Crystal	Symmetry	Theory	Result
KLiCuI3	P21/m	r²SCAN+rVV10	electrons per atom (filled shells, K 3p) 6.0; band centre from the valence band top (filled shells, K 3p) -13.76 eV; electrons per atom (filled shells, Cu 3d) 9.9; band centre from the valence band top (filled shells, Cu 3d) -1.40 eV; electrons per atom (filled shells, I 5p) 5.6; band centre from the valence band top (filled shells, I 5p) -2.38 eV
NiSnBr6	P-31c	r²SCAN+U+rVV10	electrons per atom (filled shells, Ni 3d) 8.3; band centre from the valence band top (filled shells, Ni 3d) -3.25 eV; electrons per atom (filled shells, Sn 5s) 1.2; band centre from the valence band top (filled shells, Sn 5s) -7.52 eV; electrons per atom (filled shells, Sn 5p) 1.9; electrons per atom (filled shells, Br 4p) 5.3
Zr3Ni2Ge4	C2/m	DFT (r2SCAN)	electrons per atom (filled shells, Ge 4p) 3.0; band centre from the Fermi level (filled shells, Ge 4p) -3.92 eV
La2WO6	Pbca	DFT (r2SCAN)	electrons per atom (filled shells, La 5d) 1.1; band centre from the valence band top (filled shells, La 5d) -2.17 eV; electrons per atom (filled shells, La 4f) 0.2; band centre from the valence band top (filled shells, La 4f) -1.19 eV; electrons per atom (filled shells, W 5d) 3.0; band centre from the valence band top (filled shells, W 5d) -4.02 eV
La6CoRu	R-3	DFT (r2SCAN)	electrons per atom (filled shells, La 5d) 2.1; band centre from the Fermi level (filled shells, La 5d) -1.43 eV; electrons per atom (filled shells, La 4f) 0.1; band centre from the Fermi level (filled shells, La 4f) -1.44 eV; electrons per atom (filled shells, Co 3d) 7.9; band centre from the Fermi level (filled shells, Co 3d) -1.77 eV
CsKNaAs	P-3m1	r²SCAN+rVV10	electrons per atom (filled shells, Cs 5p) 5.9; band centre from the valence band top (filled shells, Cs 5p) -9.67 eV; electrons per atom (filled shells, K 3p) 6.0; band centre from the valence band top (filled shells, K 3p) -14.57 eV; electrons per atom (filled shells, As 4s) 1.8; band centre from the valence band top (filled shells, As 4s) -8.42 eV
La2YPd4Ge3	P-4m2	DFT (r2SCAN)	electrons per atom (filled shells, La 5d) 2.0; band centre from the Fermi level (filled shells, La 5d) -2.33 eV; electrons per atom (filled shells, La 4f) 0.2; band centre from the Fermi level (filled shells, La 4f) -1.94 eV; electrons per atom (filled shells, Y 4d) 2.0; band centre from the Fermi level (filled shells, Y 4d) -2.49 eV
Fr(NH3)NH2	Pnma	DFT (r2SCAN)	electrons per atom (filled shells, N 2p) 4.4; band centre from the valence band top (filled shells, N 2p) -3.77 eV; electrons per atom (filled shells, H 1s) 0.5; band centre from the valence band top (filled shells, H 1s) -6.60 eV